According to ωB97M-V//ωB97X-D3(BJ), gaseous LaCl2(NHMe) (name: dichloro(methylamido)lanthanum) (remark: not checked against measurements) has a vertical ionization energy of 8.90 eV, an adiabatic ionization energy of 8.00 eV, a vertical electron affinity of 0.71 eV, an adiabatic electron affinity of 0.81 eV and an anion vertical detachment energy of 0.96 eV.